Simulation summary

According to PBEsol, Ag substituting for Rh in Hf3FeRh2 (space group P4/mmm) (1 in 8) has an electronic density of states near the Fermi level (within about 0.4 eV) of 0.772 states/eV per atom, a spin polarisation of the electronic states near the Fermi level of 11.18 % and a largest single-site spin moment (m_max) of 0.787 μ_B.
At the GAM level, a Fe substitutional on Ti in C54-TiSi2 (1 in 12) shows an electronic density of states near the Fermi level (within about 0.4 eV) of 0.345 states/eV per atom.
At the r2SCAN level, a neutral Al interstitial in In3AlP4 (space group R-3m) (32-atom cell) shows an electronic density of states near the Fermi level (within about 0.4 eV) of 0.271 states/eV per atom.
At the r2SCAN+SOC level, Sc6SeS5 (space group #12) shows an electronic density of states near the Fermi level (within about 0.4 eV) of 0.506 states/eV per atom.
According to r2SCAN+D3(BJ), a Sn substitutional on Nb in Nb2C (space group #164) (1 in 18) has an electronic density of states near the Fermi level (within about 0.4 eV) of 0.380 states/eV per atom.
At the optB88-vdW level, a Zn substitutional on Nb in 1T-NbS2 (25% Zn) shows an electronic density of states near the Fermi level (within about 0.4 eV) of 0.351 states/eV per atom.
According to r2SCAN, Y substituting for Ca (next to 3 Ga, 7 In and 3 Pt) in Ca2Pt2In3Ga (space group Cm) (1 in 8) has an electronic density of states near the Fermi level (within about 0.4 eV) of 0.393 states/eV per atom.
According to HSE12s, a Mn substitutional on Co in Sc3Co2Ga (space group #123) (1 in 8) has an electronic density of states near the Fermi level (within about 0.4 eV) of 0.413 states/eV per atom, a spin polarisation of the electronic states near the Fermi level of 10.14 % and a largest single-site spin moment (m_max) of 4.444 μ_B.
At the BEEF-vdW level, a neutral In vacancy (site 1 of 3) in Pd6CuIn5 (space group C2/m) (24-atom cell) shows an electronic density of states near the Fermi level (within about 0.4 eV) of 0.386 states/eV per atom.
At the N12 level, Bi4SeS2 (space group #12) shows an electronic density of states near the Fermi level (within about 0.4 eV) of 0.225 states/eV per atom.
According to r2SCAN, Co substituting for Mn in MnPd3Al4 (space group P4/mmm) (1 in 4) has an electronic density of states near the Fermi level (within about 0.4 eV) of 0.379 states/eV per atom, a spin polarisation of the electronic states near the Fermi level of -12.56 %, a total magnetic moment per cell of 9.839 μ_B and a largest single-site spin moment (m_max) of 3.263 μ_B.
According to r2SCAN, a La substitutional on Ti in Ti3Sn (space group #221) (1 in 24) has an electronic density of states near the Fermi level (within about 0.4 eV) of 1.298 states/eV per atom.
According to HSE06, the neutral Y vacancy (site 1 of 2) in LaY4Se5 (space group #166) (30-atom cell) has an electronic density of states near the Fermi level (within about 0.4 eV) of 0.377 states/eV per atom.
At the PBEsol level, neutral interstitial C in La3YGa4 (space group #123) (32-atom cell) shows an electronic density of states near the Fermi level (within about 0.4 eV) of 0.627 states/eV per atom.
According to TM, a Cd substitutional on Ga (next to 8 Ta) in Ta6Ga5 (space group #194) (1 in 20) has an electronic density of states near the Fermi level (within about 0.4 eV) of 0.458 states/eV per atom.
At the HSE06 level, a Pt substitutional on Pd in PdTe2 (space group #164) (1 in 9) shows an electronic density of states near the Fermi level (within about 0.4 eV) of 0.350 states/eV per atom.
At the PBEsol level, a Ga substitutional on Si (site 2 of 3) in TiNbNi2Si4 (space group #99) (1 in 16) shows an electronic density of states near the Fermi level (within about 0.4 eV) of 0.644 states/eV per atom.
At the HISS level, neutral interstitial C in PtCu3Zn4 (space group #51) (32-atom cell) shows an electronic density of states near the Fermi level (within about 0.4 eV) of 0.211 states/eV per atom.
According to HSE12s, a Be substitutional on Pd (next to 2 Pd and 8 Ti) in Ti3Pd5 (space group #123) (5% Be) has an electronic density of states near the Fermi level (within about 0.4 eV) of 0.483 states/eV per atom.
At the PBEsol level, Ni substituting for Ag in B11 TiAg (space group P4/nmm) (12.5% Ni) shows an electronic density of states near the Fermi level (within about 0.4 eV) of 0.642 states/eV per atom.
At the SG4 level, TiPtAuCu (space group #119) shows an electronic density of states near the Fermi level (within about 0.4 eV) of 0.805 states/eV per atom.
At the MS-B86bl level, the neutral Bi vacancy in Sc4GaC2Bi (space group #187) (32-atom cell) shows an electronic density of states near the Fermi level (within about 0.4 eV) of 0.384 states/eV per atom.
According to r2SCAN, BaSrCaLaTe4 (space group P2/m) has an electronic density of states near the Fermi level (within about 0.4 eV) of 0.384 states/eV per atom, a Hill shear modulus of 23.16 GPa, a VRH-averaged elastic modulus E of 58.20 GPa, a mixing energy relative to Ba2CaLaTe4 and Sr2CaLaTe4 in the P2/m structure of 5.791 meV/atom, a Voigt-Reuss-Hill Poisson ratio ν_VRH of 0.257 and a longitudinal wave speed c_L in a polycrystal of 3.693 km/s.
At the PBEsol+D3(BJ)+U level, an O substitutional on F (site 1 of 3) in K3ZnF6 (space group #2) (1 in 18) shows an electronic density of states near the Fermi level (within about 0.4 eV) of 1.021 states/eV per atom.
At the r2SCAN level, WC-type NbN shows an electronic density of states near the Fermi level (within about 0.4 eV) of 0.125 states/eV per atom, a Hill shear modulus of 226.9 GPa, a VRH-averaged elastic modulus E of 554.6 GPa, an elastic stiffness constant C11 of 601.5 GPa, an elastic stiffness constant C12 of 216.3 GPa and an elastic stiffness constant C13 of 138.6 GPa. Experimentally, NbN (phase not stated) has a shear modulus of 156 GPa (isotropic average). Experimentally, NbN (ε, hexagonal, P63/mmc) has a Young's modulus of 480 GPa.
At the r2SCAN level, the neutral Si vacancy (next to 3 Ge, 3 Mo, 2 Si and 2 Ta) in TaMo3Ge4Si4 (space group #6) (24-atom cell) shows an electronic density of states near the Fermi level (within about 0.4 eV) of 0.383 states/eV per atom.
At the r2SCAN level, an O substitutional on N (site 3 of 6) in In2Al2N3Sb (space group #6) (1 in 12) shows an electronic density of states near the Fermi level (within about 0.4 eV) of 0.114 states/eV per atom.
According to HSEsol, a Cd substitutional on In (site 1 of 3) in In3NAsSb (space group #44) (1 in 15) has an electronic density of states near the Fermi level (within about 0.4 eV) of 0.108 states/eV per atom.
At the HISS level, a neutral native Te interstitial in Pd2Te3 (space group #164) (30-atom cell) shows an electronic density of states near the Fermi level (within about 0.4 eV) of 0.422 states/eV per atom.
According to PBEsol, neutral antisite Ga on the Ni sublattice in SrMgNiGa (space group #160) (32-atom cell) has an electronic density of states near the Fermi level (within about 0.4 eV) of 0.643 states/eV per atom.
According to SG4, Y2Zn6Ge3 (space group P-62m) has an electronic density of states near the Fermi level (within about 0.4 eV) of 0.188 states/eV per atom.
At the MS-PBEl level, LiPd2 (space group #227) shows an electronic density of states near the Fermi level (within about 0.4 eV) of 0.408 states/eV per atom.